4H-SiC (P63mc), Zr on C's site, 4H polytype, quasi-cubic (k) C site, charge +2, Zr relaxed off the site
functional: DFT-PBEsol
remark: from a small supercell, whose images affect the defect strongly
distance from Zr to Si (the 3rd nearest Si among the neighbors of Zr and of its starting site): 2.50 Å
stretching force constant between Zr and Si (the 3rd nearest Si among the neighbors of Zr and of its starting site): 11.2 eV/Å²
distance from Zr to C (the 2nd to 3rd nearest C among the neighbors of Zr and of its starting site): 2.57 Å
stretching force constant between Zr and C (the 2nd to 3rd nearest C among the neighbors of Zr and of its starting site): 2.3 eV/Å²
distance from Zr to Si (the 4th nearest Si among the neighbors of Zr and of its starting site): 2.65 Å
stretching force constant between Zr and Si (the 4th nearest Si among the neighbors of Zr and of its starting site): 6.7 eV/Å²